DFT results

We ran GGA-PBEsol on ScAl₇N₈ (#156) (remark: without LO-TO splitting) and found that its top optical phonon is 843 cm⁻¹.
When ZrTaSn2S8 (C2/m) is calculated with HSE, the theoretical band gap is 0.0 eV.
When Al₂Ir (#12) is calculated with r²SCAN, the density is 9.404 g/cm³, the mean distance to the nearest neighbour is 2.571 Å, the lattice constant a is 8.786 Å, the lattice constant b is 2.858 Å, the lattice constant c is 7.500 Å and the β of the conventional cell is 112.6 °.
When IrPTe (#198) is calculated with r²SCAN0, the theoretical band gap is 2.4 eV.